Calculated properties

When In2TeSe [P3m1] (P3m1 order with 0% unlike pairs) is calculated with r2SCAN+D3(BJ), the energy difference ΔE with respect to the P6̄m2 arrangement having 33% dissimilar-atom pairs is -0.169 meV per atom.
We ran SG4 on ZrNbGaC [P-6m2] (P-6m2 order with 0% unlike pairs) (remark: doubtful: it includes the strain energy of another functional's geometry) and found that its energy difference ΔE with respect to the P6̄m2 arrangement having 33% dissimilar-atom pairs is 23.96 meV per atom.
When ordered GaTe₀.₅Se₀.₅ [P6̄m2] (P-6m2 order with 0% unlike pairs) is calculated with vdW-DF-cx (remark: doubtful: it includes the strain energy of another functional's geometry), the energy difference ΔE with respect to the P6̄m2 arrangement having 33% dissimilar-atom pairs is 0.173 meV per atom.